DFT results

We ran the Bethe-Salpeter equation (on r2SCAN's bands) on antimony trioxide (space group Cmc21) and found that its BSE binding energy of the lowest singlet exciton is 0.330 eV, its energy of the first bright exciton relative to the lowest singlet exciton is 0.000 meV, its total oscillator strength of the first bright excitonic transition is 0.76 per nm³ and its polarization-maximized oscillator strength of the lowest bright excitonic transition is 2.3 per nm³.

When NdOs2B2 (space group Fddd) is calculated with r2SCAN, the E_f is -0.51 eV per atom.

We ran vdW-DF3-opt2 on Ti3O5F2 (space group I-4m2) and found that its volumetric mass density is 3.53 g/cm3 and its decomposition energy ΔEd (compound minus competing phases) is 34 meV per atom.

When Hf5Ti3Ge4O24 (space group C2) is calculated with PBE0, the theoretical minimum direct band gap is 5.28 eV and the volumetric mass density is 7.70 g/cm3.

When scheelite zirconium germanate is calculated with r2SCAN, the lattice thermal conductivity anisotropy ratio κ_max/κ_min at 600 K (BTE, r2SCAN) is 1.51, the lowest principal lattice thermal conductivity at 600 K from the phonon Boltzmann equation with r2SCAN force constants is 5.00 W/(m K), the average frequency-normalised phonon linewidth at 600 K (Boltzmann transport, r2SCAN) is 2.5 %, the max. principal κL (600 K, BTE, r2SCAN) is 7.55 W/(m K), the phonon MFP at 50% of cumulative κL at 600 K from the Boltzmann transport equation with r2SCAN is 14.1 nm and the directionally averaged lattice thermal conductivity κl at 600 K for a monoisotopic composition (Peierls–Boltzmann equation, r2SCAN) is 6.76 W/(m K).

We ran r2SCAN on NbFeRu2 (space group P4/mmm) and found that its magnetization M is 0.00 μ_B/atom.

When beryllium titanate (space group R-3c) is calculated with HSE06 (remark: without LO-TO splitting), the top zone-centre optical mode is 906 cm⁻¹.

When K2NaP (space group F-43m) (temperature: 600, doping: 21) is calculated with a constant relaxation time in r2SCAN with spin-orbit coupling, the S (p-type, 10²¹ cm⁻³, 600 K, constant τ) is 251 uV/K.

We ran r2SCAN+rVV10 on hexagonal LaCl3 (space group P63/m) and found that its frequency of the lowest-lying optic mode at the zone centre is 84 cm⁻¹, its highest Γ-point phonon frequency including LO–TO splitting is 258 cm⁻¹ and its average polar-mode frequency ⟨ω⟩ is 160 cm⁻¹.

When YF3 (space group R-3c) is calculated with r2SCAN+rVV10, the theoretical minimum direct band gap is 7.34 eV.

When SrCuSbOS2 (space group P21/m) is calculated with r2SCAN+rVV10, the magnetization M is 0.00 μ_B/atom.

When KBaBi (space group P-62m) is calculated with r2SCAN+rVV10, the E_f is -0.85 eV per atom.